DFT results

CdS (#187) was studied in LDA (remark: doubtful), where its DOS within ~0.4 eV of EF equals 0.231 states/eV per atom. Within LDA, Mo3ReS8 (#6) (+0.8% biaxial strain in the (001) plane) is found to have a DOS within ~0.4 eV of EF of 0.252 states/eV per atom. HfMo5CN5 (#156) was studied in SCAN, where its DOS within ~0.4 eV of EF equals 0.398 states/eV per atom. Al4TiC4 (#164) (+3% uniaxial strain along [1-100], other dimensions held) was studied in PBE, where its DOS within ~0.4 eV of EF equals 0.151 states/eV per atom, its strain energy per atom equals 9.944 meV per atom and its σ (uniaxial, tension positive) equals 9.501 GPa. HfTa2Nb4N7 (#8) (+1% biaxial strain in the (001) plane, other dimensions held) was studied in PBE, where its DOS within ~0.4 eV of EF equals 0.375 states/eV per atom, its strain energy per atom equals 4.484 meV per atom and its direction-averaged in-plane stress σip (positive for tension) equals 6.734 GPa. Within GFN1-xTB (tight binding), WMo2ReS8 (Pmm2) (+3% uniaxial strain along [100]) (remark: doubtful: it relaxed to a cell whose proportions differ from the given one's by over 8%) is found to have a DOS within ~0.4 eV of EF of 0.205 states/eV per atom, a strain energy per atom of 5.518 meV per atom and a σ (uniaxial, tension positive) of 3.438 GPa. Within PBEsol, AgMn4O8 (#166) (+1.6% uniaxial strain along [11-20]) (remark: doubtful) is found to have a DOS within ~0.4 eV of EF of 0.332 states/eV per atom and a spin polarization near the Fermi level of -94.75 %. Within PBEsol, CoGa3 (#136) (-1.5% uniaxial strain along [001]) (remark: doubtful: the average over energy may be far from the value at the Fermi level itself, and can even change the other way) is found to have a DOS within ~0.4 eV of EF of 0.329 states/eV per atom.